Simulation summary

Ga2W5Hf (P-4m2); PET-OMat-S (machine-learned potential); bulk modulus: 211 GPa
GeTiO4 (Pmc21); r²SCAN; calculated smallest direct gap: 3.424 eV
CaGa2Se2Te2 (Cccm); GGA-PBEsol; volume: 28 Å³/atom
MgNa2SiTe4 (I-42m); LDA+SOC; volume: 27 Å³/atom
TiCu2Ag2Te4 (I-42m); HSE; calculated band gap: 1.6 eV
AlB2P2As (I-4m2), +1.5% biaxial strain in the (100) plane; r²SCAN; lattice constant c: 15.44 Å; density: 3.317 g/cm³; mean distance to the nearest neighbour: 2.104 Å; shortest distance from Al to its first shell of neighbours: 2.319 Å; longest distance from Al to its first shell of neighbours: 2.331 Å; strain normal to the (100) plane: -0.515 %
Ga8As5Sb3 (R3m); GGA-PBEsol; volume: 25 Å³/atom
Co3Sr2O5 (Immm); HISS (remark: doubtful: it relaxed to a cell whose proportions differ from the given one's by over 8%); calculated band gap: 2.5 eV
PbTe3 (P4/mmm); SevenNet-0 (machine-learned potential); volume: 34 Å³/atom
Cd3MgSe4 (P-43m), using the MgCd3S4 cell parameters; r²SCAN; calculated band gap: 2.0 eV
AlZnAgSe3 (Cm); GGA-PBEsol; hole mass (harmonic mean over directions): 0.847 m_e; shear modulus (Hill average): 21.39 GPa; Young's modulus (Hill average): 57.56 GPa; Poisson's ratio (Hill average): 0.345; longitudinal speed of sound in a polycrystal: 4.197 km/s
PdCs2Te2 (Immm); HSE; calculated smallest direct gap: 2.197 eV; hole mass (harmonic mean over directions): 0.636 m_e